Calculated properties

RPBE run on tetragonal Fe2CoPd (P4/mmm, tetragonal) finished: N(E) within ~0.2 eV of E_F = 0.659 states/eV per atom, mean magnitude of the group velocity on the Fermi surface = 3.495 10⁵ m/s, spin polarisation in the vicinity of the Fermi level = -55.11 %, maximum atom-resolved spin moment = 2.925 μB
DFT-PBE run on calcite-type sodium nitrate, under 6 GPa pressure finished: calculated energy band gap = 3.08 eV